We ran the study of adsorption in HSE06+D4 (starting from r2SCAN's structures) on the (100) surface of Na2BiSbO6 in P21/c and found that its hydrogen adsorption energy E_ads at the HSE06-D4 level is -2.22 eV.
We ran the study of adsorption in HSE06+D4 (starting from r2SCAN's structures) on a (01-12)-oriented surface of Sc12Hf11WN24 in #164 and found that its hydrogen adsorption energy E_ads at the HSE06-D4 level is -0.72 eV, its nitrogen adsorption energy E_ads at the HSE06-D4 level is -1.07 eV and its HSE06+D4 adsorption energy difference (H minus N) is 0.35 eV.